## (110) surface of ZnF$_{2}$ with one extra ZnF$_{2}$ unit, ligand transfer F* + SiCl4 → Cl* + SiFCl3, which hands Cl to the added Zn atom (originally bonded to 5 F), surface unit cell of 1.65 nm²
RPBE//r2SCAN+rVV10 results
remark: not checked against measurements; the product has a lower form
ΔE$_{rxn}$ (separated reactants → separated products): -1.06 eV
energy of the desorbed gaseous product relative to its adsorbed state: -0.42 eV

## the reaction cyclo[C(CH3)(SiCl3)CHCHCHCH]* → (MeCp)* + SiCl3* on Sc/Si-terminated ScSi(010) (axes c < a < b)
RPBE//rev-vdW-DF2 results
remark: not checked against measurements
reaction energy with each species adsorbed separately: -3.06 eV

## the reaction Al(Me-amd)* → Al* + Me-amd* on Co(0001), Me-amd: N,N'-dimethylacetamidinate
rev-vdW-DF2 results
remark: this method puts whole depositions too far uphill
reaction energy with each species adsorbed separately: 0.80 eV

## the reaction cyclo[CH(SiI2)CHCHCHCH]* → (Cp)* + SiI2* on Si-terminated HfSi(210) (axes b < c < a)
r2SCAN+rVV10//rev-vdW-DF2 results
remark: not checked against measurements
reaction energy with each species adsorbed separately: -0.41 eV